Simulation summary

Within PBEsol, Ba4Ge2N4Br2ICl (P1) (remark: doubtful) is found to have a hole mass (harmonic mean over directions) of 2.202 m_e.
Within r2SCAN+D3(BJ), C₁₆H₆S₆ (C2/c) (at p = 1.5 GPa) is found to have a hole mass (harmonic mean over directions) of 1.062 m_e.
Within MS1, ferroelectric orthorhombic ZrO₂ ((010) biaxial strain, ε∥ = +3%, ε⊥ = 0) is found to have a hole mass (harmonic mean over directions) of 2.287 m_e.
Within TASK, Cs₂AuH₅ (I4mm) (-2% (001) biaxial strain) is found to have a hole mass (harmonic mean over directions) of 1.818 m_e.
gahnite (ZnAl₂O₄) (+1.5% shear deformation between [001] and [110]) was studied in MGGAC (remark: doubtful), where its hole mass (harmonic mean over directions) equals 0.998 m_e.
Within LDA, CCl₃F₃Si (C2/m) is found to have a hole mass (harmonic mean over directions) of 2.060 m_e.
Li2HgGeS2Se2 (Fmm2) (+2% biaxial strain in the (001) plane, other dimensions held) was studied in r2SCAN (remark: doubtful), where its hole mass (harmonic mean over directions) equals 1.146 m_e.
ordered RhAsTe₀.₇₅Se₀.₂₅ (R3) was studied in PBEsol, where its hole mass (harmonic mean over directions) equals 0.286 m_e.
Within r2SCAN, Mg₅ZnSTe₅ (P3m1) is found to have a hole mass (harmonic mean over directions) of 0.451 m_e.
CuNbO₃ (R3̄) was studied in EV93 (remark: doubtful), where its hole mass (harmonic mean over directions) equals 4.779 m_e.
Sr₃N₂ (C2/m) (ε_[100] = +1.5%, uniaxial) was studied in PBEsol, where its hole mass (harmonic mean over directions) equals 1.392 m_e, its energy relative to the unstrained cell equals 0.446 meV/atom and its uniaxial stress, positive in tension equals 0.472 GPa.
Within GLLB-SC, InAl₅As₃P₃ (P3m1) (ε_[112̄0] = -1.5%, uniaxial) is found to have a hole mass (harmonic mean over directions) of 0.328 m_e.
ZnAs₂Te (R3m) was studied in v2-sregTM, where its hole mass (harmonic mean over directions) equals 0.248 m_e.
Within HSE06, K2HgSiTe4 (I-42m) (+1.5% uniaxial strain along [001]) (remark: doubtful) is found to have a hole mass (harmonic mean over directions) of 0.777 m_e.
Sb₄TeSe₃Cl₄ (P3m1) was studied in LDA, where its hole mass (harmonic mean over directions) equals 0.704 m_e.
C₉H₅N (P1̄) ((001) biaxial strain, ε∥ = +1.5%, ε⊥ = 0) was studied in rVV10, where its hole mass (harmonic mean over directions) equals 2.748 m_e, its energy relative to the unstrained cell equals 0.358 meV/atom and its mean in-plane stress, positive in tension equals 0.324 GPa.
Ba2CdN2 (I4/mmm) (+1% uniaxial strain along [110], other dimensions held) was studied in GLLB-SC (remark: doubtful), where its hole mass (harmonic mean over directions) equals 0.882 m_e.
titanite-type CaGe2O5 (C2/c) (+1.2% biaxial strain in the (100) plane) was studied in r2SCAN (remark: doubtful), where its hole mass (harmonic mean over directions) equals 2.786 m_e.
Within SCAN, Zr₃Si₅C₈ (P3m1) is found to have a hole mass (harmonic mean over directions) of 0.393 m_e.
Ga2Te2ClBr (Cm) was studied in LDA, where its hole mass (harmonic mean over directions) equals 0.522 m_e.
Within WC, Na2Ge4O9 (Pca21) is found to have a hole mass (harmonic mean over directions) of 2.332 m_e.
Bi₆O₈Te (R3̄) was studied in HLE16 (remark: doubtful), where its hole mass (harmonic mean over directions) equals 1.890 m_e.
AgCN (R3m) ((112̄0) biaxial strain, ε∥ = +1%, ε⊥ = 0) was studied in r2SCAN+D3(BJ) (remark: doubtful: it relaxed to a cell whose proportions differ from the given one's by over 8%), where its hole mass (harmonic mean over directions) equals 1.408 m_e, its energy relative to the unstrained cell equals 2.072 meV/atom and its mean in-plane stress, positive in tension equals 2.226 GPa.
C₃H₃BrN₂O₃ (P2₁/m) ((001) biaxial strain, ε∥ = +1%, ε⊥ = 0) was studied in r2SCAN+rVV10 (remark: doubtful), where its hole mass (harmonic mean over directions) equals 2.767 m_e.